| crystal | symmetry | system | functional | remark | result |
|---|---|---|---|---|---|
| Mo in place of one Si atom in the top plane of the Si-terminated MnP-type RhSi(011) surface | - | lattice parameters b < a < c | RPBE on rescaled rev-vdW-DF2 geometries | the same calculation in rev-vdW-DF2 missed its lab check on pure metals; magnetic, but relaxed without spin | Mo_Si defect formation energy with chemical potentials from solid Mo and solid Si 3.23 eV |
| gas-phase dissociative electron attachment e⁻ + PtHMe3 → PtMe3⁻ + H | - | - | ωB97M-V//ωB97X-D3(BJ) | not checked against measurements | reaction threshold energy from thermochemistry at 0 K 0.32 eV |
| gaseous Al2(NEt2)2H4 in the saturated vapor over solid Al2(NEt2)2H4 | - | molecular crystal, space group P21/c, 2 formula units per primitive cell | rev-vdW-DF2 | this method missed its lab check on differences between like compounds; melting and decomposition are ignored; this method overstates metal-organics' vapor pressures, on average over tenfold; a very soft mode may overstate the entropy and pressure; this functional's sublimation energies depend on the pseudopotentials | vapor mole fraction yi at P_sat = 1 Torr 1 |
| hydroxylated m-HfO2(-111) with terminal and bridging OH coverages of 2.3 and 2.3 nm⁻² | - | surface O atom (bonded to 3 Hf, and to Si of the adsorbate; 1.3 Å below the adsorbate-free surface's top heavy atom) beside intact adsorbed trisilylamine, at a coverage of 0.76/nm² | HSE06 ΔSCF on r²SCAN+rVV10 geometries | its lab check passed, but had no case like this | O 1s XPS binding energy referred to the vacuum level of the surface before adsorption and calibrated to a single measured peak 535.50 eV; oxygen 1s core-electron binding energy shift (ΔCEBE) from the same level in the substrate 0.30 eV |
| ring-opening of surface-bound cyclo[CCCHCHCH] into CCHCHCHC* on the aluminum/iridium-terminated (110) facet of IrAl | - | - | harmonic transition-state theory on RPBE//rev-vdW-DF2 | the barrier may be too low, as DFT didn't follow the whole path | log10 kf(200 °C) in s⁻¹ 4.1; log10 kf(300 °C) in s⁻¹ 5.7; log10 kf(400 °C) in s⁻¹ 6.8; log10(k_−1/s⁻¹), reverse step, T = 300 °C 2.6 |
| amorphous SiO2 with 4.1 OH per nm² | - | C atom (in a molecule with no bond to the surface; bonded to O and Ru; C-O 1.17 Å, C-Ru 1.86 Å) of intact adsorbed tricarbonyl(1,3-cyclohexadiene)ruthenium, coverage 0.69 per nm² | r²SCAN+rVV10 | one small patch, and a learned potential made the glass; the surface is metastable, as it has a lower form | vertical offset Δz from the highest non-H atom of the pre-adsorption surface -0.2 Å |
| wurtzite AlN | P63mc | interstitial Ta, charge +5, no free-carrier scattering, averaged over directions | HSE06 (partly with r²SCAN force constants) + T-matrix and Boltzmann transport | the same calculation in r2SCAN missed its lab check on dopants that give free carriers; the defect's scattering is probably a little low | defect concentration giving ΔκL/κL,0 = −10% at 300 K 1.3e+18 cm⁻³; defect concentration giving ΔκL/κL,0 = −50% at 300 K 1.8e+19 cm⁻³ |
| an O vacancy with added S near the interface of amorphous Al2O3 on amorphous InGaZnO4 | - | 0.2 Å into the amorphous InGaZnO4 from interface 1 | r2SCAN meta-GGA | one site in one model; not checked against measurements | energy released on binding a free S atom, with the defect in charge state +1 both before and after 2.92 eV; energy released on binding a free S atom, with the defect in charge state 0 both before and after 3.32 eV |
| amorphous Ga2O3 | - | Ga atom (bonded to 4 O; 3.37 Å from the defect) at interstitial H (charge -1; as H on metal; nearest metals Ga at 1.5 Å, Ga at 2.9 Å, Ga at 2.9 Å, Ga at 3.0 Å and Ga at 3.0 Å) | LAK on r²SCAN geometries | such values missed their lab check; a learned potential made the glass; usually not the lowest form at this charge; includes a lasting rearrangement of the glass | ⁷¹Ga quadrupolar coupling constant C_Q -21.7 MHz |
| Ta(CO)4 on N-terminated ε-TaN(10-11) | - | - | rev-vdW-DF2 | - | shortest adsorbate-to-substrate Ta–N bond distance 2.13 Å; minimum Ta-Ta bond length between adsorbate and surface 2.91 Å; shortest adsorbate-to-substrate C–Ta bond distance 2.22 Å; shortest adsorbate-to-substrate O–Ta bond distance 2.11 Å; maximum Ta-C bond length within the adsorbate 2.37 Å; maximum C-O bond length within the adsorbate 1.32 Å |
| the gas-phase dissociative electron attachment e⁻ + Ir(MeCp)(C2H4)2 → Ir(C2H4)2 + MeCp⁻ | - | - | r²SCAN-D4//ωB97X-D3(BJ) | not checked against measurements | reaction threshold energy from thermochemistry at 0 K 2.04 eV |
| monolayer SnSe2 on a polar monolayer of α-In2Se3-type In2S3 | - | 1×1 on 1×1 cells, the polar layer strained to fit, the polar layer's dipole away from SnSe2, which lies on its sixfold side | rev-vdW-DF2 | not checked against measurements | valence-band maximum (VBM) energy of SnSe2 aligned to the vacuum beneath the polar layer -4.814 eV; E_CBM(SnSe2) − E_CBM(polar layer) 0.423 eV; conduction band edge Ec of SnSe2 with respect to the vacuum level beneath the polar layer -4.083 eV |
| an intermediate of the gas-phase ligand exchange Hf(CH3O)4 + AlH3 → HfH(CH3O)3 + AlH2(CH3O) | - | singlet, with both the old and the new bonds | PBE0-D3(BJ)//ωB97X-D3(BJ) | not checked against measurements | enthalpy change from the free reactants at 298 K -155.4 kJ mol⁻¹ |
| amorphous In-Ga-Zn oxide (In:Ga:Zn = 1:1:4) | - | O atom (neighbours Ga at 1.83 Å (which has 4 O), Zn at 2.00 Å (4 O), Ga at 2.07 Å (5 O), Zn at 2.07 Å (5 O)), defect-free, quenched sample 2, rearranged to a lower form, 1 eV broadening, energy scale calibrated to ZnO's measured peak | r²SCAN with half a core hole | not checked against measurements; a learned potential made the glass | O K-edge absorption cross section at the 1st of 3 peaks 1.13 Mb; O K-edge XANES peak height (absolute cross section, 2nd of 3 peaks) 0.98 Mb; O K-edge XAS peak height (absolute cross section, 3rd of 3 peaks) 0.50 Mb |
| the gas-phase dissociative electron attachment e⁻ + Mg(tBu)Cl → Mg(tBu)⁻ + Cl | - | - | B2GP-PLYP-D3(BJ)//ωB97X-D3(BJ) | not checked against measurements | reaction threshold energy from thermochemistry at 0 K 3.82 eV |
| free pair of neutral beryllium and hafnium atoms | - | lowest state found, referenced to the free atoms | scalar-relativistic Hartree-Fock | not checked against measurements; lacks spin-orbit coupling, which matters here | interatomic potential at 2.2 Å 0.136 eV |
| gas-phase abstraction Ru(cymene)(tmm) + H → Ru(cyclo[C(CH(CH2)(CH3))CHCHC(CH3)CHCH])(tmm) + H2 | - | cymene: p-cymene, tmm: trimethylenemethane | ωB97X-D3(BJ) | - | ΔSr(T = 298 K, P = 1 bar) 23.7 J/(mol K); zero-point energy correction to the reaction enthalpy -13.1 kJ mol⁻¹ |
| (11-20)-oriented Al2O3 surface | R-3c, #167 | α-Al2O3 structure type, 16.6 Å slab optimized in a (1×1) cell, interlayer distance 0.54 Å at the cut, top and bottom terminated by O | r2SCAN meta-GGA | may be a surface state | energy to raise an electron from the highest filled state to the vacuum level 7.24 eV |
| β-Si3N4(0001) with surface densities of 6.0 nm⁻² for NH2 and 6.0 nm⁻² for NH | - | band of the symmetric C-H stretch of CH3 bonded to N (mixed with the C-H stretch of CH3 bonded to N; 2 modes per cell) at the reacting site after the step N-H* + HfCp(NMe2)3 → N-Hf(C5H5)(NMe2)2* + HNMe2, 1.5 nm² supercell | DFT (PBEsol) | not checked against measurements; the product may have lower forms; rough, from few k-points | IIR per cell (in-plane, x + y) 220 km/mol |
| gaseous RuCl3Br | - | name: bromotrichlororuthenium | binary-encounter-Bethe (BEB) theory on Hartree-Fock orbitals with an ωB97M-V threshold | not checked against measurements; Hartree-Fock's electronic state may differ from DFT's; a ground state's spin is unsure | total electron impact ionisation cross-section at 70 eV 16.9 Å²; total electron impact ionisation cross-section at 100 eV 16.4 Å²; total electron impact ionisation cross-section at 200 eV 12.9 Å²; total electron impact ionisation cross-section at 500 eV 7.52 Å²; total electron impact ionisation cross-section at 1000 eV 4.55 Å² |
| molybdenite (MoS2) | P6_3/mmc, #194 | Fe_{i} | r²SCAN+rVV10 | - | shortest Fe–S separation, defect charge +2 2.41 Å; shortest Fe–S separation, defect charge +1 2.15 Å; shortest Fe–S separation, defect charge 0 2.11 Å; shortest Fe–S separation, defect charge -1 2.09 Å |
| the gas-phase dissociative ionization e⁻ + FeBr2(CO)4 → FeBr2(CO)3 + CO⁺ + 2 e⁻ | - | - | PBE0-D3(BJ)//ωB97X-D3(BJ) | not checked against measurements; a ground state's spin is unsure | reaction threshold energy from thermochemistry at 0 K 14.95 eV |
| diamond cubic Si | - | Mg_{Si} | r2SCAN meta-GGA | - | number of unpaired electrons (q = 0) 0.0; number of unpaired electrons (q = -1) 1; number of unpaired electrons (q = -2) 0.0 |
| tetragonal (P42/nmc) ZrO2 with La on 6.25% of the cation sites, Y on 6.25% of the cation sites and compensating vacancies on 3.12% of the O sites | - | stress-free, one quasi-random Zr28La2Y2O62 cell | DFT-LDA | not checked against measurements | calculated band gap (counting any defect levels) 3.9 eV |